With r²SCAN+rVV10 on rev-vdW-DF2 geometries, we obtain for an ordered monolayer of the thiol C12H26S (R-SH → RS* + H*, R = dodecyl, H* on a surface anion) on clean (1-102) facet of α-phase Al$_{2}$O$_{3}$ (remark: this kind of calculation missed its lab check) a packing density with the lower energy per molecule (2.74 vs. 4.11) of 4.11 molecules/nm².

Calculations on gallium-doped wurtzite ZnO (12.5% of the cation sites) with 6.25% compensating cation vacancies (relaxed lattice parameters and positions (zero stress), one Zn$_{39}$Ga$_{6}$O$_{48}$ SQS, no configurational averaging) with PBEsol (remark: not checked against measurements) yield a kt2 (electromechanical coupling) of 8.7 %.

Calculations on Si–O bond cleavage in the low-k organosilicate cluster model Si(CH$_{3}$)$_{2}$(OH)–OSi(OH)$_{3}$ by two HF molecules in aqueous solution (explicit solvation by 3 extra waters, 1 molar etchant in preassociated form, associative channel) with LC-ωPBE-D3(BJ)/SMD//B3LYP-D4 (remark: this method missed its lab check) yield a Gibbs free energy barrier at 25 °C (largest rise from the reactants or any preceding minimum) of 70.7 kJ mol⁻¹ and a log10 of the Eyring rate constant per bond (s⁻¹) at 25 °C and 1 M preassociated etchant of 0.4.

Calculations on isomerization of the cyclic adsorbate cyclo[CCCHCHCHCH]* to ring-opened CCHCHCHCHC* on Pt(111) with r²SCAN+rVV10//rev-vdW-DF2 (remark: not checked against measurements) yield a reaction energy for separately adsorbed reactants and products of -0.22 eV.

With harmonic transition-state theory on RPBE//rev-vdW-DF2, we obtain for CH$_{3}$CH$_{2}$I* → CH$_{2}$CH$_{2}$I* + H* on Mo(110) precovered with 1.8 CH$_{2}$CHCHCH$_{2}$/nm² (lateral cell area: 1.12 nm²) (remark: an adsorbed state may be short-lived; the layer has a lower arrangement that the search missed; the saddle is mainly another motion than the bond's breaking; further bonds break past the saddle) a log₁₀(k_−1/s⁻¹), reverse step, per site with θ = 1 for each reacting adsorbate, T = 300 °C of 11.2.

With r2SCAN, we obtain for an O atom (bonded to 4 Zn; 2.82 Å from the defect) at interstitial H (charge -1; as a hydroxyl; nearest metals Zn at 2.2 Å, Zn at 2.3 Å, Zn at 2.4 Å, Zn at 2.4 Å and Zn at 2.5 Å) in amorphous In-Zn-O with In:Zn = 1:5 (remark: not checked against measurements; a learned potential made the glass; metals trap two of the electrons, and in HSE06 such forms are almost never as stable as charge +1; includes a lasting rearrangement of the glass; without the cell's charged background, about 0.2 eV higher per unit of positive charge; with the core hole its sign may differ) an initial-state O 1s binding energy relative to the average for oxygen in the defect-free film of -0.50 eV and an initial-state ΔBE(O 1s) vs. the same atom without the defect of -0.58 eV.

Calculations on the reaction O-SiI3* + NH3 → O-SiI2(NH2)* + HI (co-reactant's ligand exchange; following O-H* + SiI4 → O-SiI3* + HI; the grafted Si is bonded to one O of the surface) on OH-terminated α-cristobalite SiO$_{2}$(101) with 4.9 OH nm⁻² as single silanols (lateral cell size 1.63 nm²) with transition-state theory on r²SCAN+rVV10 (remark: this method missed its lab check on barriers) yield a log10(r/s⁻¹) per free site from the gas at 1 Torr and 100 °C of 2.9, a log10(r/s⁻¹) per free site from the gas at 1 Torr and 200 °C of 2.9, a log10(r/s⁻¹) per free site from the gas at 1 Torr and 300 °C of 3.0, a log10(r/s⁻¹) per free site from the gas at 1 Torr and 400 °C of 3.0, a log10 of the first-order rate constant in s⁻¹ for barrier crossing from the adsorbed state at 100 °C of 5.7 and a log10 of the first-order rate constant in s⁻¹ for barrier crossing from the adsorbed state at 200 °C of 7.6.

With PBEsol ΔSCF on r²SCAN geometries, we obtain for the S$_{\mathrm{O}}$-Vac$_{\mathrm{Ga}}$ complex in beta-Ga$_{2}$O$_{3}$ (charge -3, on the Ga site with 4 O at 1.84 to 1.87 Å, the Ga site with 4 O at 1.84 to 1.87 Å, the Ga site with 4 O at 1.84 to 1.87 Å and the O site with 3 Ga at 1.84 to 1.94 Å, atom: O with 3 Ga at 1.89 to 1.93 Å, 2.0 Å from the defect) (remark: such values missed their lab check) a ΔE$_{B}$(O 1s) relative to the same site in the perfect lattice of -1.93 eV and an O 1s core-level binding energy shift relative to the average over O sites in the perfect crystal of -1.82 eV.

Calculations on isolated Re atom on defective free-standing ML 1T-HfSe$_{2}$ (one V_Se, upper Se sublayer) with HSE06+rVV10 on r²SCAN+rVV10 geometries (remark: not checked against measurements) yield a ΔE‡ for downward passage through the sheet, relative to the landing site on the upper face of 1.29 eV and an E$_{b}$(bottom→top) through the sheet, referenced to the landing site of 1.62 eV.

Calculations on Al(C$_{2}$H$_{5}$)$_{3}$* → Al(C$_{2}$H$_{5}$)$_{2}$* + C$_{2}$H$_{5}$* on the (111) face of Al$_{3}$Sc, Al/Sc-terminated, with 3.4 N(CH$_{3}$)$_{2}$ nm⁻² preadsorbed (lateral cell area: 1.16 nm²) with RPBE//rev-vdW-DF2 (remark: the layer rearranges into a higher form than its reference, and a lower one may exist; the reactant is unbound in this method, so this means little) yield a reaction barrier measured from the adsorbed reactant of 2.41 eV.

With HSE06+D3(BJ), we obtain for V_O near the a-SiO$_{2}$/1L-MoS$_{2}$ interface (at a depth of 6.5 Å in amorphous SiO$_{2}$ from interface 2, 2-fold coordinated by Si) (remark: one site in one model; this method missed its lab check) an isotropic hyperfine coupling constant A$_{iso}$ of the 29Si nucleus with the most spin density, charge state +1 of -1214.4 MHz.

With HISS, we obtain for a vacant O site near the interface between SiO$_{2}$ and relaxed Si$_{0.25}$Ge$_{0.75}$(001) (at a depth of 4.0 Å in amorphous SiO$_{2}$ from interface 1, 2-fold coordinated by Si) (remark: one site in one model; shallow levels aren't counted) a q (E$_{VBM}$ ≤ E$_{F}$ ≤ E$_{CBM}$, Si$_{0.25}$Ge$_{0.75}$) of 0.00 e.